4H-carborundum, pair made of substitutional fluorine on the carbon site and substitutional magnesium on the silicon site, 4H structure, net charge -1, Cs-symmetric geometry by r²SCAN -> bond length F-Si (at the defect) 1.639 Å, net spin moment 0 μB